DFT results

When monoclinic RbTlIn₂I₄ (space group P2/m) is calculated with PET-MAD-S 1.6 (machine-learned potential), the formation energy is -0.99 eV atom⁻¹. When tetragonal V₂CoNi₂Si₄ (space group I4mm) is calculated with MACE-MPA-0 (machine-learned potential), the formation energy is -0.19 eV atom⁻¹. When cubic HfIrCoAl (space group F4̄3m) is calculated with HSE06 hybrid DFT (remark: doubtful: it includes the strain energy of another functional's geometry), the formation energy is -0.99 eV atom⁻¹. When Hf2AlC MAX phase (space group P63/mmc) is calculated with r2SCAN+D3(BJ) (remark: doubtful: it includes the strain energy of another functional's geometry), the formation energy is -0.80 eV atom⁻¹. We ran MACE-MPA-0 (machine-learned potential) on Ta6FeRu (space group C2/m) and found that its formation energy is -0.11 eV atom⁻¹. When trigonal Hf₂Zr₃N₄ (space group P3̄m1) is calculated with SevenNet-l3i5 (machine-learned potential), the formation energy is -1.62 eV atom⁻¹. When tetragonal FrNa₂SbS₄ (space group I4̄2m) is calculated with PET-MAD-S 1.6 (machine-learned potential), the formation energy is -0.99 eV atom⁻¹. When Ti3RhPt2 (space group P4/mmm) is calculated with r2SCAN+SOC (remark: doubtful: it includes the strain energy of another functional's geometry), the formation energy is -0.89 eV atom⁻¹. We ran HSE06 hybrid DFT on monoclinic Cu₄PbGeS₄Se₂ (space group Cm) (remark: doubtful: it includes the strain energy of another functional's geometry) and found that its formation energy is -0.33 eV atom⁻¹. We ran DFT (PBEsol) on trigonal SrLaCu₂As₂ (space group P3̄m1) and found that its formation energy is -0.89 eV atom⁻¹. We ran MACE-MPA-0 (machine-learned potential) on tetragonal Lu₂GeTe (space group I4̄2d) and found that its formation energy is -0.56 eV atom⁻¹. When tetragonal BaZn₂Bi₂ (space group I4/mmm) is calculated with r2SCAN+D3(BJ)-ATM, the formation energy is -0.45 eV atom⁻¹. When tetragonal ScTiO (space group P4/nmm) is calculated with MS0 (remark: doubtful: it includes the strain energy of another functional's geometry), the formation energy is -2.04 eV atom⁻¹. When cubic Pb₂AlBiO₆ (space group Fm3̄m) is calculated with BLYP+D3(BJ), the formation energy is -1.57 eV atom⁻¹. When rhombohedral Sr₃LaMgIn₃ (space group R3m) is calculated with PET-MAD-S 1.6 (machine-learned potential), the formation energy is -0.45 eV atom⁻¹. We ran BEEF-vdW on a two-dimensional (2D) nanosheet of monoclinic Ta₂NbMo₂S₁₀ (space group Cm) (1 ML) (remark: doubtful: it includes the strain energy of another functional's geometry) and found that its formation energy is -0.96 eV atom⁻¹. We ran BEEF-vdW on a two-dimensional (2D) nanosheet of monoclinic ZrSn₂PtSe₈ (space group C2) (1 ML) (remark: doubtful: it includes the strain energy of another functional's geometry) and found that its formation energy is -0.49 eV atom⁻¹. We ran r2SCAN-L on monoclinic Au₃GaSn (space group P2₁/m) (remark: doubtful: it includes the strain energy of another functional's geometry) and found that its formation energy is -0.07 eV atom⁻¹. When monoclinic GaAl₂In₂BP₆ (space group Cm) is calculated with DFT (PBEsol), the formation energy is -0.26 eV atom⁻¹. When monoclinic FePd₄Co₂Pt₂ (space group C2/m) is calculated with HSE06 hybrid DFT (remark: doubtful: it includes the strain energy of another functional's geometry), the formation energy is -0.32 eV atom⁻¹. When La2Ir2Al3 (space group C2/m) is calculated with HSE06 hybrid DFT, the formation energy is -0.91 eV atom⁻¹. We ran r2SCAN meta-GGA on monoclinic ordered ZrSe₀.₇₅S₀.₂₅ (space group C2) and found that its formation energy is -1.61 eV atom⁻¹. When monoclinic PtPd₈As₂ (space group C2/m) is calculated with HSE06 hybrid DFT (remark: doubtful: it includes the strain energy of another functional's geometry), the formation energy is -0.37 eV atom⁻¹. We ran HSE06 hybrid DFT on tetragonal Ba₂Ag₃Se₂S₂ (space group I4/mmm) (remark: doubtful: it includes the strain energy of another functional's geometry) and found that its formation energy is -1.05 eV atom⁻¹.